DFT results

Calculations on a neutral tellurium-on-bismuth antisite ($\mathrm{Te_{Bi}}$) (site 1 of 2) in InBi$_{4}$Te$_{7}$ (indium bismuth telluride) [P-3m1] (36-atom cell, μ$_{i}$ = μ$_{i}$(pure element)) with HSE06+D3(BJ) (remark: doubtful: it includes the strain energy of another functional's geometry) yield a formation enthalpy of 1.04 eV.